DFT results

Heusler GdPd2Sn by PBE → formation energy per atom -0.8 eV atom⁻¹
cadmium chromium titanium oxide (CdCr2TiO6) in R3 by r2SCAN+U → calculated lowest direct bandgap 2.61 eV
potassium yttrium uranium sulfide (K4Y3U2S10) in R-3m by r²SCAN (remark: the magnetic order is undecided) → net spin moment 0.3 μ_B/atom
barium strontium iron oxide (Ba2Sr2Fe4O11) in Cmmm by r2SCAN+U → formation energy per atom -2.3 eV atom⁻¹
hafnium titanium tantalum boride (HfTiTaB6) in P63/mmc by r²SCAN → net spin moment 0.0 μ_B/atom
CsBiOF2 in Pnma by r²SCAN → net spin moment 0.0 μ_B/atom
lithium vanadium bromide (LiV2Br6) in Fdd2 by r2SCAN+U → largest site-resolved magnetic moment 2.52 μ_B, μ_0M 0.24 T, energy of the lowest non-ferromagnetic order relative to the ferromagnetic state 7.9 meV per magnetic atom
La2MnI in P-6m2 by PBE → net spin moment 0.9 μ_B/atom
nickel fluoride (Ni2F5) in Cmmm by r2SCAN+U → atomic volume 13 A^3/atom
KRu4P4 in Cmmm, no spin by r2SCAN+rVV10 → density 4.87 g/cm³, cohesive energy 5.16 eV atom⁻¹, DOS at the Fermi level 0.425 per eV per atom
potassium thallium chromium selenide (K3Tl3Cr2Se6) in P-62m by PBE → density 4.67 g/cm³, formation energy with respect to competing phases 41 meV/atom, cohesive energy 3.00 eV atom⁻¹
intermetallic ThOs in P63/mmc by r2SCAN+rVV10 → net spin moment 0.0 μ_B/atom